Computed values

PBEsol run on (La, Cl)-codoped Hf0.5Zr0.5O2 in the antipolar Pbca structure (6.25% cation and 3.12% anion substitution, respectively), zero pressure, one Hf15Zr15La2O62Cl2 SQS (remark: not checked against measurements) finished: relative energy with respect to the ferroelectric Pca2_1 phase = -15.7 meV per formula unit